Simulation summary

monoclinic ZrO2 (P21/c), Cl on O's site next to N on O's site, charge +1, spin 1/2, on the O site with 3 Zr at a mean 2.09 Å and the O site with 3 Zr at a mean 2.09 Å, about C1 symmetry, nucleus: Zr with 6 O at 2.06 to 2.30 Å and 1 N at 2.16 Å, 2.16 Å from the atom with the most spin; HSE06 (remark: this charge is never the stable one; the isotropic part lacks core polarization); b(⁹¹Zr) (axial hf coupling, A∥ = a + 2b) -1.81 MHz